Simulation summary

DFT (PBE) run on AlAs, (110) facet, 8.1 Å slab finished: ionisation energy = 5.35 eV; vs experiment: AlAs (F-43m): ionisation energy = 6 eV